Formula & Method & Remark & Electron barrier [eV] & Hole barrier [eV] \\
\hline
tetragonal ZrH₂(112)/tetragonal BaO₂(001) stack & r2SCAN+rVV10 with HSE06 band edges & this method failed a lab check: a barrier's change between two metals on one substrate & 2.95 & 0.91 \\
LaOs₂ on top of 6H-SiC(000-1) & r2SCAN with HSE06 band edges & this method failed its lab check & 1.86 & 1.05 \\